r2SCAN gives the (C_Si–Sn_Ge) defect complex in zinc-blende SiGe (F-43m, no. 216) (an ordered alloy) (remark: C_Si–Sn_Ge(0) can rearrange into a lower defect; C_Si(0) can rearrange into a lower defect; Sn_Ge(0) can rearrange into a lower defect) a binding energy Eb for C_Si⁰ + Sn_Ge⁰ ⇌ (C_Si–Sn_Ge)⁰ (positive = bound) of 0.37 eV.
HSE06 predicts that the (0001) surface of CaCrF6 (R-3) (ending in half a plane of Ca over 3 F, from the bulk band edges) has an electron affinity of 7.1 eV.
r2SCAN gives a (001)-oriented surface of FeSeS (Pmn2_1, no. 31) (outermost layer S, subsurface Fe) a work function of 5.6 eV.
r2SCAN gives a (100)-oriented surface of VRh (Cmmm, no. 65) (outermost layer V, subsurface V and, on the other side, outermost layer 2 Rh, subsurface V) a mean surface energy γ of 2.54 J/m² and a mean surface stress (fxx + fyy)/2 (tension positive) of 1.8 N/m.
DD-RSH-CAM predicts that Cr_Zn in AgZnGaS3 (Cm, no. 8) has a (0/+) level's depth below the conduction band minimum of 2.43 eV.
HSE06 predicts that the (01-12) surface of Ba3Ta2VO9 (P-3m1) (ending in half a plane of O over BaTaO, from the bulk band edges) has an ionization potential (IP) of 3.3 eV.
r²SCAN+U predicts that the (100) surface of BiMnGaO5 (Pbam) (ending in BiO2 over GaO2) has a mean tensile surface stress (τ11 + τ22)/2 of -0.9 N/m.
r2SCAN gives W_i migration in zircon-type hafnium silicate (q=+2, unpaired electrons: 2) an energy barrier for migration along [0 0 1] of 1.13 eV and an upper limit on E_mig for 3D diffusion of 3.29 eV.
r²SCAN+rVV10 gives the (210) surface of Bi(TeO3)I (P21/c) (ending in TeO (out of BiTeO2) over half a plane of O, Te, half a plane of I, O, half a plane of O, half a plane of I, half a plane of O, BiO (out of BiTeO2) and Bi, from the bulk band edges) an electron affinity of 3.4 eV.
r2SCAN gives a (001)-oriented surface of double perovskite LiLa2IrO6 (outermost layer 2 O, subsurface LiIr, from the bulk band edges) an ionization potential (IP) of 6.0 eV.
r²SCAN+rVV10 gives AgVP2S6 (P2/c, no. 13) a center-to-center distance between adjacent layers in the bulk of 6.48 Å and a minimum interlayer atom–atom distance of 3.62 Å.
r²SCAN+rVV10 gives a random alloy of Pb0.743Sr0.257Te (Fm-3m) a mixing energy of 12.2 meV per atom, an Ω (regular solution model) of 0.127 eV per shared site, a calculated density of 7.21 g/cm³ and a unit-cell volume increase over the Vegard value of 0.4 %.